First-principles data

Crystal	Symmetry	System	Theory	Result
Ba₃GeO	Pm3̄m	-	LDA	highest zone-center phonon frequency of the computed cell 341.7 1/cm
CsRbCdZrO4	I-4	-	r2SCAN+D3(BJ)	highest zone-center phonon frequency of the computed cell 743.9 1/cm
Al₂ScRb₃Sb₃H₃	R3	-	HSE06	highest zone-center phonon frequency of the computed cell 1610 1/cm; energy relative to the composition-weighted average of RbScSbH and RbAlSbH in their P3m1 forms 17.59 meV/atom
Y₂SeSTe	Imm2	-	r2SCAN	highest zone-center phonon frequency of the computed cell 263.6 1/cm; energy relative to the composition-weighted average of Y₂Se₂Te and Y₂S₂Te in their Immm forms 11.67 meV/atom
ZrNa₂RbKS₃Se	Cm	-	MACE-MPA-0 (machine-learned potential)	highest zone-center phonon frequency of the computed cell 364.8 1/cm
In2AlGaNSb3	Pmm2	-	r2SCAN	highest zone-center phonon frequency of the computed cell 496.7 1/cm
MgBaSO	P2₁/m	on the lattice of BaMnSO	r2SCAN	highest zone-center phonon frequency of the computed cell 674.9 1/cm
ZnHg3Se4	Amm2	-	Stillinger-Weber (force field)	highest zone-center phonon frequency of the computed cell 319.9 1/cm; energy relative to the composition-weighted average of HgSe and ZnSe in their P42/mnm forms 7.603 meV/atom